DFT results

Calculations on Vac_Rh^0 (11-fold site) in SrRh6GeAs3 (P-6m2) (cell size N_atoms = 33) with BEEF-vdW yield a DOS within ~0.4 eV of EF of 0.475 states/eV per atom. Calculations on Ag_Pd (12-fold site) in Pd5Al2 (C2/c) (1 out of 20) with HSE06 hybrid DFT yield a DOS within ~0.4 eV of EF of 0.264 states/eV per atom.